Computed values

When Nb on Sn's site next to Zn on Sn's site in rutile SnO2 (space group P42/mnm) (charge +1, spin 1, about C1 symmetry, nucleus: O with 2 Sn at 2.15 to 2.17 Å and 1 Zn at 2.32 Å, with the most spin) is calculated with r2SCAN on HSE06 geometries, the quadrupole coupling eQVzz/h of ¹⁷O is -12.4 MHz and the net spin on the atom (in its Voronoi cell) is 0.844 electrons.
We ran ωB97M-V/SMD//B3LYP-D4 with no outer waters on the aqueous conversion of [Au(SO4)(OH)(H2O)2] (square planar, singlet, ligand bound by 1 sulfuryl O) to [Au(SO4)(OH)(H2O)] (square planar, singlet, ligand bound by 2 sulfuryl O) (balanced by liquid water; ligand, in any protonation state: sulfate) (remark: not checked against measurements) and found that its standard Gibbs energy change at 25 °C is 7.8 kJ/mol.
We ran HSE06-D3(BJ)//r2SCAN+rVV10 on the etch step (*Si)2(*SiCl)SiCl → the surface without it + SiCl2(g) (SiCl2 leaving, with its neighbour's Cl; doped with P; P in place of a subsurface Si, two bonds from the site) on Si(100)-(2×1):Cl with one Cl per dimer atom (1.18 nm² supercell) (remark: r2SCAN+rVV10 missed its lab check on barriers; a state is metallic, and so sensitive to the k-mesh; for the first to leave a perfect terrace; for very heavy doping, and the dopant's effect is uncertain by about 0.1 eV; its electronic state is in doubt; the products lie above the transition state; the saddle covers only part of the step) and found that its activation barrier is 3.83 eV and its overall barrier (largest rise from any state to a later one, desorption included) is 5.04 eV.
When cleavage along the (100) plane of BaZrO3 (space group Pm-3m) (cubic perovskite, cut between planes 2.10 Å apart, Zr–O-terminated on one side and Ba–O-terminated on the other) is calculated with DFT-r2SCAN, the traction (at a rigid opening of 0.15 Å) is 12.0 GPa, the traction (at a rigid opening of 0.3 Å) is 17.0 GPa, the traction (at a rigid opening of 0.45 Å) is 18.3 GPa, the traction (at a rigid opening of 0.6 Å) is 17.7 GPa, the traction (at a rigid opening of 0.8 Å) is 15.6 GPa and the traction (at a rigid opening of 1.05 Å) is 12.4 GPa.
We ran DFT-r2SCAN on Fe in solid solution in ZrN (space group Fm-3m) (chemical potentials bounded by the elemental phases or spontaneous vacancy formation, competing compounds not considered) (remark: this method missed its lab check) and found that its equilibrium activation energy of diffusion by Zr vacancies, from its most stable site (Zr-rich) is 5.33 eV, its equilibrium activation energy of diffusion by N vacancies, from its most stable site (Zr-rich) is 2.79 eV, its equilibrium activation energy of diffusion by Zr vacancies, from its most stable site (N-rich) is 2.98 eV and its equilibrium activation energy of diffusion by N vacancies, from its most stable site (N-rich) is 9.30 eV.
We ran rev-vdW-DF2 on atomic N adsorbed on Cu(100), with half a layer of Cl in fourfold hollows (c(2×2)) (surface concentration 0.99E14 cm-2) (remark: not checked against measurements) and found that its adsorption energy (negative if bound) is -3.32 eV and its adsorption energy (against half a free N2 molecule) is 1.84 eV.
When outward diffusion of O at the Si-terminated TaSi2(10-12) surface (the most weakly bound atom of an adsorbed layer of 9.8 O atoms/nm² (10 per cell), with the others left on the surface, from its most stable site up to 2.15 Å deep to that on the surface) is calculated with RPBE on rescaled rev-vdW-DF2 geometries (remark: not checked against measurements; a whole plane shifted sideways, so it may depend on the slab's size), the overall barrier (without zero-point energy) is 2.32 eV.
We ran r2SCAN+rVV10 on lone cadmium atom on a free-standing one-layer 1H-MoSe2 membrane with one vacant Se column (two Se atoms missing) (remark: not checked against measurements; assumes that the spin changes freely) and found that its barrier to pass through the sheet from where it lands is 2.03 eV.
When an O atom (bonded to 2 Ga and 1 Zn; 2.81 Å from the defect) at an O vacancy with one H 4.2 Å away (charge -1; as H on metal; the missing O was bonded to 2 In and 1 Zn; the metals nearest to the vacant site are In at 1.6 Å, In at 1.8 Å, Zn at 2.2 Å, Zn at 2.6 Å and In at 3.4 Å) in amorphous InGaZnO4 of low density (5.24 g/cm³) is calculated with DFT-r2SCAN (remark: such values missed their lab check; a learned potential made the glass; metals trap two of the electrons, and in HSE06 such forms are almost never as stable as charge +1; the sign means little, as η is near 1), the quadrupole coupling C_Q of ¹⁷O is 4.35 MHz and the field-gradient asymmetry η is 0.91.
When the surface reaction SiH3Cl(ads) → SiH3(ads) + Cl(ads) on Ni/Si-terminated NiSi(111) initially covered with PF3 at 2.6 per nm² (1.16 nm² surface supercell) is calculated with optB88-vdW//rev-vdW-DF2 (remark: the same calculation in rev-vdW-DF2 missed its lab check on clean surfaces' barriers; the clean surface was searched harder than the layer), the energy of the transition state less that on the clean surface, both relative to the gas is 0.02 eV.
We ran PBEsol on HSE06 geometries on a defect pair of a gallium-on-aluminum substitution and a calcium-on-aluminum substitution in wurtzite AlN (charge 0, spin 1/2, about C1 symmetry, nucleus: Al with 4 N at 1.87 to 1.90 Å, 4.51 Å from the atom with the most spin) and found that its quadrupole coupling eQVzz/h of ²⁷Al is -2.22 MHz and its net spin on the atom (in its Voronoi cell) is 0.005 electrons.
We ran r2SCAN+rVV10//rev-vdW-DF2 on SiH2CH3 on the Si-terminated (112) surface of tetragonal WSi2 bearing 4.8 CH3 species per nm² (1.24 nm² surface supercell) (remark: the same calculation in rev-vdW-DF2 missed its lab check on clean surfaces; the surface itself rearranges; an adsorbed state may be short-lived) and found that its change in adsorption energy from the clean surface (positive if weaker) is 0.73 eV.
When Si3≡C• + SH near the polar-face SiO2/4H-SiC interface (4H-SiC(000-1) C-face/SiO2, interface no. 2, 1.0 Å on the semiconductor side) is calculated with DFT-r2SCAN (remark: one site in one model; the site was built around H, so may be tight; a lower structure may be missing; its depth differs with its charge; not checked against measurements), the binding energy (positive if bound) relative to a free SH radical (charge 0 before and after) is 0.99 eV, the binding energy (positive if bound) relative to a free SH radical (Fermi level at the VBM of 4H-SiC) is 0.99 eV, the binding energy (positive if bound) relative to a free SH radical (Fermi level at mid-gap of 4H-SiC) is 0.99 eV and the binding energy (positive if bound) relative to a free SH radical (Fermi level at the CBM of 4H-SiC) is -0.25 eV.
We ran DFT-r2SCAN on a sulfur-on-oxygen substitution in HfZrO4 (space group Pc) (on the O sublattice with 2 Hf and 1 Zr neighbours, average bond length 2.11 Å, total magnetization 0 μB for q = +2 and 1 μB for q = +1, in a metastable structure at q = +1) (remark: one charge is never the lowest (negative U)) and found that its mass-weighted displacement ΔQ between the charge states (+2/+1) is 6.08 amu^½ Å and its largest displacement of an atom between the charge states (+2/+1) is 0.70 Å.
When monoclinic P21/c HfO2 with uncompensated V_O on 3.12% of the O sites (epitaxially constrained to the polar phase's 0% biaxially strained (111) plane, in its own most stable orientation, Hf32O62 cell) is calculated with DFT (LDA) (remark: not checked against measurements; the monoclinic phase is strongly distorted), the energy relative to the polar Pca21 film is 60.4 meV per formula unit.
When the band of the Al-C stretch of CH3 bonded to Al (one mode per cell) at the reacting site after the step SiMe3* → SiMe2* + Me* (earlier: SiMe3(NMe2) dissociates at its bond to NMe2) on Al(111) with no preadsorbed species (1.1 nm² supercell) is calculated with rev-vdW-DF2 (remark: the product may have lower forms), the mean length of the stretching bonds is 1.994 Å.
When an iron-on-lanthanum substitution in A-type La2O3 (charge 0, spin 5/2, about C3v symmetry, nucleus: La with 7 O at 2.37 to 2.77 Å, 3.93 Å from the atom with the most spin, mean of 6 alike) is calculated with PBEsol on HSE06 geometries (remark: hardly checked against measurements for such a metal; the isotropic part lacks core polarization), the isotropic ¹³⁹La hyperfine coupling a is 4.03 MHz and the axial ¹³⁹La hyperfine coupling b (A∥ = a + 2b) is 0.66 MHz.
We ran DFT-r2SCAN on substitutional P on the B site at the As-core 30° Shockley partial in BAs (space group F-43m) (Burgers vector 1/6⟨112⟩, line along ⟨110⟩, glide plane (111), core structure: glide set, with its core atoms paired along the line, one defect per 13.5 Å of line) and found that its distance from P to its nearest atom (in the bulk, charge +2) is 2.29 Å and its Löwdin charge of P (in the bulk, charge +2) is 0.20 e.
We ran r2SCAN+rVV10 on the band of the Ti-Cl stretch of Cl bonded to Ti (one mode per cell) at the reacting site before the step TiCl3* → TiCl2* + Cl* (earlier: TiCl4 dissociates at its bond to Cl) on bare Ru(0001) (1.0 nm² cell) and found that its mean length of the stretching bonds is 2.209 Å and its Cartesian force constant between the bond's two atoms (along the bond) is 12.9 eV/Å².
We ran DFT-r2SCAN on an O vacancy near the interface of orthorhombic Hf0.5Zr0.5O2(100) on amorphous Al2O3 (5.1 Å into the amorphous Al2O3 from interface 1, total charge 0, reaction: the O vacancy + H2 → 2 H on its cations) (remark: one path at one site in one model; may include a change elsewhere in the stack; not checked against measurements) and found that its energy of the final state relative to the neutral site alone and H2 in the gas is -1.16 eV.
When a boron-on-silicon substitution in sinoite (Si2N2O) (μ_tot(q = +1) = 2 μB, μ_tot(q = 0) = 1 μB) is calculated with DD-r2SCAN (remark: such values missed their lab check), the vertical emission energy if radiative (electron capture at charge +1) is 5.72 eV, the vertical photoionization energy (electron release from charge 0) is 7.99 eV, the vertical emission energy if radiative (hole capture at charge 0) is 0.06 eV and the vertical photoionization energy (hole release from charge +1) is 2.33 eV.
We ran optB88-vdW//rev-vdW-DF2 on the reaction H2* → 2 H* on Al-terminated Al3Ta(110) precovered with 8.6 CH3 per nm² (1.4 nm² cell) (remark: the same calculation in rev-vdW-DF2 missed its lab check on clean surfaces' barriers; the layer has a lower arrangement that the search missed; the saddle is mainly another motion than the bond's breaking) and found that its activation barrier from the adsorbed reactant is 0.66 eV and its energy of the transition state relative to the gas-phase reactant is 0.58 eV.
We ran HSE06 on r2SCAN geometries on an In atom (bonded to 5 O; to 6 O without the defect; 3.99 Å from the defect) at interstitial H (charge -1; as H on metal; nearest metals In at 1.8 Å, Zn at 2.1 Å, Ga at 2.7 Å, Zn at 3.1 Å and Ga at 3.5 Å) in amorphous In-Ga-Zn oxide (In:Ga:Zn = 3:2:1) (remark: such values missed their lab check, which had only other elements; a learned potential made the glass; usually not the lowest form at this charge) and found that its quadrupole coupling C_Q of ¹¹⁵In is 227 MHz.
When Si on In's site next to interstitial O in bixbyite In2O3 (space group Ia-3) (charge +2, C1 symmetry, local vibrational mode: the highest of 5, mainly a stretch of O-O) is calculated with DFT-r2SCAN (remark: its lab check passed, but had no case like this), the harmonic wavenumber is 984 cm-1, the harmonic wavenumber (¹⁸O in place of ¹⁶O at the defect's O) is 955 cm-1 and the harmonic wavenumber (¹⁸O in place of ¹⁶O at an O 1.37 Å from the defect's O) is 959 cm-1.
When palladium diffusing by the vacancy mechanism in Mo3Al (space group Pm-3n) (Mo-substitutional, in a pair with V_Mo, rich limits at Δμ_i = 0 or zero vacancy formation energy, whichever is reached first, without other compounds) is calculated with DFT-r2SCAN (remark: this method missed its lab check; an upper bound; diffusion in real samples may be far faster), the activation energy of diffusion with equilibrium vacancies (Mo-rich) is 5.81 eV and the activation energy of diffusion with equilibrium vacancies (Al-rich) is 5.47 eV.
We ran r2SCAN ΔSCF on r2SCAN+rVV10 geometries on a Ti atom (bonded to 4 O, and to N of the surface) of intact adsorbed Ti(OMe)4 on Si3N4(0001) (β phase, NH2: 6.0 nm⁻², NH: 6.0 nm⁻²) (areal coverage of 0.67 per square nanometer) (remark: not checked against measurements; less sure, as electrons probably drifted into a level that the hole pulls down; less sure for a transition metal in a compound) and found that its core-level Ti 2p3/2 binding-energy shift (relative to Ti bonded to 4 O in gaseous Ti(OMe)4) is -1.31 eV and its final-state (screening) part of the Ti 2p3/2 shift (relative to Ti bonded to 4 O in gaseous Ti(OMe)4) is -1.08 eV.
When Mn on Ga's site next to interstitial Li in wurtzite GaN (space group P63mc) (charge 0, spin 5/2, about Cs symmetry, nucleus: Ga with 4 N at 1.93 to 1.96 Å, 3.14 Å from the atom with the most spin, mean of 2 alike) is calculated with DD-PBE0 on HSE06 geometries, the quadrupole coupling eQVzz/h of ⁶⁹Ga is -5.34 MHz and the net spin on the atom (in its Voronoi cell) is 0.006 electrons.
When Ir on Ti's site in tetragonal SrTiO3 (space group I4/mcm) (charge +1, spin 1, about C1 symmetry, nucleus: Ir with 6 O at 1.88 to 1.98 Å, part of the defect and with the most spin) is calculated with DD-PBE0 on HSE06 geometries (remark: some of the distortion may be the host's own), the net spin on the atom (in its Voronoi cell) is 1.127 electrons.
We ran HSE06 at r2SCAN's lattice on a defect pair of an yttrium-on-hafnium substitution and a nitrogen-on-oxygen substitution in HfO2 (space group Pca21) (defect charge +1, O site with CN = 3, C1 point symmetry) and found that its bond length N-O (at the defect) is 1.355 Å.
We ran HSE06 on r2SCAN geometries on an O atom (bonded to 3 Ga at 1.83 to 1.94 Å) in amorphous Ga2O3 (defect-free, quenched sample 6) (remark: such values missed their lab check; a learned potential made the glass) and found that its quadrupole coupling C_Q of ¹⁷O is 5.84 MHz.
We ran ωB97M-V/SMD//B3LYP-D4 on the third transition state in the aqueous oxidation of the Si-Ge bond of SiH(GeH3)(OH)-GeH3 (a cluster model of SiGe) by H2SO5 (3 further explicit waters, etchant at 1 mol/L, its parts already together, multistep oxidation; at this point: Si-O forms, Ge-O forms, Si-Ge breaks, O-O breaks and H transfer) (remark: probably too high, as this functional overestimates saddles with a long O-O bond) and found that its Si-Ge Wiberg bond order (bond to the leaving group) is 0.72, its intrinsic atomic orbital charge on the central Si is 0.81 e, its intrinsic atomic orbital charge on the leaving Ge is 0.28 e and its Si-O Wiberg bond order (forming bond) is 0.07.
When gaseous TiBr3 (name: titanium tribromide) is calculated with G0W0@ωB97X-D3(BJ)//ωB97X-D3(BJ) (remark: not checked against measurements), the binding energy of occupied level 7 (counted from the highest, with levels of like energy grouped) is 13.0 eV and the binding energy of occupied level 8 (counted from the highest, with levels of like energy grouped) is 24.1 eV.